Computed values

α-quartz silicon dioxide [P3221], magnesium dopant on a silicon site neighboring interstitial potassium (Mg(Si)–K(i)), charge 0, spin 1/2, about C1 symmetry, nucleus: O with 1 Si at 1.63 Å and 1 Mg at 1.88 Å, with the most spin / DD-PBE0 on HSE06 geometries (remark: HSE06, which gave the structure, may spread the hole too far) / ¹⁷O Fermi contact term: -65.1 MHz / ¹⁷O dipolar hyperfine coupling T (A∥ = a_iso + 2T): -108 MHz / ¹⁷O quadrupole coupling constant: -11.2 MHz / atomic spin population (Voronoi partitioning): 0.681 electrons
rutile germanium oxide, mercury dopant on a germanium site (HgGe), charge 0, spin 1, about D2h symmetry, nucleus: O with 2 Ge at 1.84 to 1.87 Å and 1 Hg at 2.08 Å, 2.08 Å from the atom with the most spin, mean of 4 alike / DD-PBE0 on HSE06 geometries / ¹⁷O Fermi contact term: -31.9 MHz / ¹⁷O dipolar hyperfine coupling T (A∥ = a_iso + 2T): -20.3 MHz / ¹⁷O quadrupole coupling constant: 9.44 MHz / atomic spin population (Voronoi partitioning): 0.229 electrons
monoclinic IGZO [P2/m], tungsten dopant on a gallium site (WGa), Ga and Zn ordered in rows, charge +1, spin 1, about Cs symmetry, nucleus: O with 1 Ga at 1.92 Å, 1 W at 1.93 Å and 1 Zn at 2.04 Å, 1.93 Å from the atom with the most spin, mean of 2 alike / r2SCAN on HSE06 geometries (remark: in a test radical the isotropic part was over 25% off the all-electron value) / ¹⁷O Fermi contact term: -7.02 MHz / ¹⁷O dipolar hyperfine coupling T (A∥ = a_iso + 2T): -5.41 MHz
HfO2 [Pca21], Sc on Hf's site next to Si on Hf's site, charge 0, spin 1/2, about C1 symmetry, nucleus: O with 1 Si at 1.86 Å and 2 Hf at 2.09 to 2.21 Å, 2.28 Å from the atom with the most spin / r2SCAN on HSE06 geometries (remark: a lower, rearranged state exists; the electron may be partly the host's own; in a test radical the isotropic part was over 25% off the all-electron value) / ¹⁷O Fermi contact term: -46.8 MHz / ¹⁷O dipolar hyperfine coupling T (A∥ = a_iso + 2T): -33.9 MHz
monoclinic zirconium oxide [P21/c], tantalum dopant on a zirconium site neighboring an yttrium dopant on a zirconium site (TaZr–YZr), charge +1, spin 1/2, about C1 symmetry, nucleus: O with 2 Zr at 2.17 to 2.19 Å and 1 Y at 2.36 Å, with the most spin / DD-PBE0 on HSE06 geometries / ¹⁷O Fermi contact term: -39.2 MHz / ¹⁷O dipolar hyperfine coupling T (A∥ = a_iso + 2T): -118 MHz / ¹⁷O quadrupole coupling constant: -14.3 MHz / atomic spin population (Voronoi partitioning): 0.799 electrons
hafnon (hafnium orthosilicate), iron dopant on a hafnium site (FeHf), charge -2, spin 2, about D2d symmetry, nucleus: O with 1 Si at 1.60 Å, 1 Hf at 2.15 Å and 1 Fe at 2.16 Å, 2.16 Å from the atom with the most spin, mean of 4 alike / r2SCAN on HSE06 geometries (remark: in a test radical the isotropic part was over 25% off the all-electron value) / ¹⁷O Fermi contact term: -12.2 MHz / ¹⁷O dipolar hyperfine coupling T (A∥ = a_iso + 2T): -1.59 MHz
θ-aluminium oxide [C2/m], aluminum monovacancy neighboring interstitial hydrogen (V(Al)–H(i)), charge +1, spin 3/2, on the Al site with 4 O at a mean 1.77 Å, about Cs symmetry, nucleus: O with 3 Al at 1.80 to 1.94 Å, 4.76 Å from the atom with the most spin, mean of 2 alike / r2SCAN on HSE06 geometries (remark: in a test radical the isotropic part was over 25% off the all-electron value) / ¹⁷O Fermi contact term: -20.1 MHz / ¹⁷O dipolar hyperfine coupling T (A∥ = a_iso + 2T): -23.6 MHz
cubic Y2O3 [Ia-3], vacancy of Y next to interstitial H, charge -1, spin 1/2, on the Y site with 6 O at a mean 2.28 Å, about C1 symmetry, nucleus: O with 3 Y at 2.29 to 2.39 Å, with the most spin / DD-PBE0 on HSE06 geometries (remark: this charge is never the stable one) / ¹⁷O Fermi contact term: -43.5 MHz / ¹⁷O dipolar hyperfine coupling T (A∥ = a_iso + 2T): -129 MHz / ¹⁷O quadrupole coupling constant: -15.5 MHz / atomic spin population (Voronoi partitioning): 0.894 electrons